Simulation summary

* Y2Pd3CuSn4 in P-4m2: DFT (r2SCAN) imaginary part of the interband dielectric function at 0.5 eV 41, imaginary part of the interband dielectric function at 0.75 eV 34, imaginary part of the interband dielectric function at 1 eV 25, imaginary part of the interband dielectric function at 1.25 eV 17, imaginary part of the interband dielectric function at 1.5 eV 15, imaginary part of the interband dielectric function at 2 eV 12
* Sc6Sn2Ge in P-62m: DFT (r2SCAN) imaginary part of the interband dielectric function at 0.5 eV 31, imaginary part of the interband dielectric function at 0.75 eV 21, imaginary part of the interband dielectric function at 1 eV 16, imaginary part of the interband dielectric function at 1.25 eV 15, imaginary part of the interband dielectric function at 1.5 eV 17, imaginary part of the interband dielectric function at 2 eV 17